Calculated properties

compound, system, functional, remark, most favorable packing density by energy per molecule (1.84 or 3.69) [molecules/nm²]
pristine m-WO3(001), "ordered monolayer of the alcohol C18H38O (R-OH → RO* + H*, R = octadecyl, H* on a surface anion)", rev-vdW-DF2, "this kind of calculation missed its lab check; at one density or more, protons moved, so the layer isn't quite the equation's product", 3.69